DFT results

When vacancy-ordered double perovskite rubidium hexabromotellurate (space group Fm-3m) is calculated with HSE06@PBE, the theoretical minimum direct energy gap is 2.875 eV.